According to r2SCAN with semicore states, an O atom (bonded to 2 Ga and 1 Zn at 1.81 to 1.99 Å) in gallium zinc oxide (amorphous, 2 Ga per 1 Zn) (melt-quench model no. 5, without defects) (remark: such values missed their lab check; a learned potential made the glass) has a ¹⁷O quadrupolar coupling constant C_Q of 5.30 MHz.

According to LAK on r2SCAN geometries, an O atom (bonded to 1 In, 1 Ga and 1 Zn; to 2 In, 1 Ga and 1 Zn without the defect; 3.43 Å from the defect) at an O vacancy with one H 4.4 Å away (charge -1; as H on metal; the missing O was bonded to 3 In; the metals nearest to the vacant site are In at 1.5 Å, In at 2.2 Å, Ga at 2.5 Å, In at 2.7 Å and In at 3.5 Å) in amorphous phase of In-Ga-Zn-O with 3:1:2 cation stoichiometry (remark: such values missed their lab check; a learned potential made the glass; it may ionize in a larger cell; metals trap two of the electrons, and in HSE06 such forms are almost never as stable as charge +1; includes a lasting rearrangement of the glass) has a ¹⁷O quadrupolar coupling constant C_Q of 5.08 MHz.

At the HSE06 on r2SCAN geometries level, an O atom (bonded to 2 Ga and 2 Zn; 3.80 Å from the defect) at an O vacancy (charge +2; the missing O was bonded to 1 Ga and 2 Zn; nearest metals Zn at 1.9 Å, Ga at 2.4 Å, Zn at 2.4 Å, Ga at 2.7 Å and Zn at 2.8 Å) in gallium zinc oxide (amorphous, 1 Ga per 1 Zn) (remark: such values missed their lab check; a learned potential made the glass) shows a ¹⁷O quadrupolar coupling constant C_Q of -1.80 MHz.

According to LAK on r2SCAN geometries, an O atom (bonded to 3 In and 1 Zn at 2.02 to 2.15 Å) in amorphous phase of In-Ga-Zn-O with 3:1:1 cation stoichiometry (melt-quench model no. 6, without defects) (remark: such values missed their lab check; a learned potential made the glass) has a ¹⁷O quadrupolar coupling constant C_Q of -1.58 MHz.

At the r2SCAN with semicore states level, an O atom (bonded to 3 Ga at 1.85 to 1.91 Å) (the lower in coupling of 2 such) in amorphous Ga-Zn oxide (Ga:Zn = 5:1) (defect-free, quenched sample 6) (remark: such values missed their lab check; a learned potential made the glass) shows a ¹⁷O quadrupolar coupling constant C_Q of 5.75 MHz.

According to LAK on r2SCAN geometries, an O atom (bonded to 2 In and 2 Ga; 3.56 Å from the defect) at interstitial H (charge -1; as H on metal; nearest metals Ga at 1.7 Å, In at 1.9 Å, Ga at 2.8 Å, Ga at 3.0 Å and Ga at 3.0 Å) in amorphous phase of In-Ga-Zn-O with 2:3:1 cation stoichiometry (remark: such values missed their lab check; a learned potential made the glass; usually not the lowest form at this charge) has a ¹⁷O quadrupolar coupling constant C_Q of 3.02 MHz.

According to r²SCAN, an O atom (of a hydroxyl; neighbours Zn at 2.00 Å (which has 4 O), Zn at 2.06 Å (4 O), Zn at 2.11 Å (4 O); H at 0.987 Å; 0.99 Å from the defect) at interstitial H (charge +1; as a hydroxyl; nearest metals Zn at 2.4 Å, Zn at 2.4 Å, Zn at 2.7 Å, In at 2.8 Å and Ga at 2.9 Å) in a-InGaZnO4 (low density, 5.24 g/cc) (remark: such values missed their lab check; a learned potential made the glass; includes a lasting rearrangement of the glass) has a ¹⁷O quadrupolar coupling constant C_Q of -4.84 MHz and a η_Q of 0.51.

At the HSE06 on r2SCAN geometries level, an O atom (neighbours Zn at 2.05 Å (which has 4 O), In at 2.07 Å (5 O), In at 2.15 Å (5 O), In at 2.39 Å (5 O); 3.62 Å from the defect) at an O vacancy holding one H (charge -1; as H on metal; the missing O was bonded to 2 In and 2 Zn; nearest metals Zn at 1.9 Å, In at 1.9 Å, Zn at 2.1 Å, In at 2.4 Å and Zn at 2.7 Å) in indium zinc oxide (amorphous, 1 In per 3 Zn) (remark: such values missed their lab check; a learned potential made the glass; it may ionize in a larger cell; metals trap two of the electrons, and in HSE06 such forms are almost never as stable as charge +1) shows a ¹⁷O quadrupolar coupling constant C_Q of 3.47 MHz and a η_Q of 0.44.

According to r²SCAN, an O atom (bonded to 1 In, 1 Ga and 1 Zn; to 2 In, 1 Ga and 1 Zn without the defect; 1.89 Å from the defect) at interstitial H (charge -1; as a hydroxyl; nearest metals In at 2.4 Å, Ga at 2.5 Å, In at 2.5 Å, In at 2.6 Å and Zn at 2.7 Å) in amorphous phase of In-Ga-Zn-O with 4:1:1 cation stoichiometry (remark: such values missed their lab check; a learned potential made the glass; it may ionize in a larger cell; metals trap two of the electrons, and in HSE06 such forms are almost never as stable as charge +1; includes a lasting rearrangement of the glass) has a ¹⁷O quadrupolar coupling constant C_Q of 4.48 MHz and a η_Q of 0.78.

At the HSE06 on r2SCAN geometries level, an O atom (bonded to 1 In and 2 Ga; 3.25 Å from the defect) at an O vacancy holding one H (charge -1; as H on metal; the missing O was bonded to 1 In and 2 Ga; nearest metals Ga at 1.8 Å, In at 2.1 Å, Ga at 2.1 Å, Ga at 3.4 Å and Ga at 3.6 Å) in indium gallium oxide (amorphous, 1 In per 5 Ga) (remark: such values missed their lab check; a learned potential made the glass; metals trap two of the electrons, and in HSE06 such forms are almost never as stable as charge +1) shows a ¹⁷O quadrupolar coupling constant C_Q of 4.73 MHz.

At the HSE06 on r2SCAN geometries level, an O atom (bonded to 2 In and 1 Zn; to 3 In and 1 Zn without the defect; 1.58 Å from the defect) at interstitial H (charge +1; as a hydroxyl; nearest metals In at 2.5 Å, In at 2.6 Å, Zn at 2.7 Å, In at 2.8 Å and Zn at 2.9 Å) in indium zinc oxide (amorphous, 2 In per 1 Zn) (remark: such values missed their lab check; a learned potential made the glass) shows a ¹⁷O quadrupolar coupling constant C_Q of -3.53 MHz.

At the r²SCAN level, an O atom (bonded to 1 In, 1 Ga and 1 Zn; 3.63 Å from the defect) at an O vacancy holding one H (charge +1; as H on metal; the missing O was bonded to 1 In, 1 Ga and 2 Zn; nearest metals Zn at 1.9 Å, Zn at 1.9 Å, In at 2.2 Å, Ga at 2.5 Å and Ga at 3.6 Å) in amorphous phase of In-Ga-Zn-O with 1:4:1 cation stoichiometry (remark: such values missed their lab check; a learned potential made the glass) shows a ¹⁷O quadrupolar coupling constant C_Q of 5.55 MHz and a η_Q of 0.27.

According to HSE06 on r2SCAN geometries, an O atom (bonded to 4 In; 3.90 Å from the defect) at interstitial H (charge +1; as a hydroxyl; nearest metals In at 2.3 Å, In at 2.5 Å, In at 2.8 Å, In at 2.8 Å and In at 2.8 Å) in indium gallium oxide (amorphous, 2 In per 1 Ga) (remark: such values missed their lab check; a learned potential made the glass) has a ¹⁷O quadrupolar coupling constant C_Q of -3.59 MHz.

According to LAK on r2SCAN geometries, an O atom (bonded to 2 In and 2 Ga at 1.85 to 2.34 Å) in indium gallium oxide (amorphous, 1 In per 2 Ga) (melt-quench model no. 6, without defects) (remark: such values missed their lab check; a learned potential made the glass) has a ¹⁷O quadrupolar coupling constant C_Q of 2.73 MHz.

At the LAK on r2SCAN geometries level, an O atom (bonded to 1 Ga and 3 Zn; 3.15 Å from the defect) at interstitial H (charge -1; as H on metal; nearest metals Zn at 1.7 Å, Zn at 1.9 Å, Zn at 2.0 Å, Zn at 3.1 Å and Zn at 3.4 Å) in amorphous phase of In-Ga-Zn-O with 1:3:6 cation stoichiometry (remark: such values missed their lab check; a learned potential made the glass; usually not the lowest form at this charge; includes a lasting rearrangement of the glass) shows a ¹⁷O quadrupolar coupling constant C_Q of -2.42 MHz.

At the r²SCAN level, an O atom (bonded to 3 In and 1 Zn; 3.91 Å from the defect) at an O vacancy (charge +2; the missing O was bonded to 4 In; nearest metals In at 2.3 Å, In at 2.7 Å, In at 2.7 Å, In at 2.9 Å and In at 3.5 Å) in amorphous In-Zn oxide (In:Zn = 5:1) (remark: such values missed their lab check; a learned potential made the glass; includes a lasting rearrangement of the glass) shows a ¹⁷O quadrupolar coupling constant C_Q of 2.41 MHz and a η_Q of 0.64.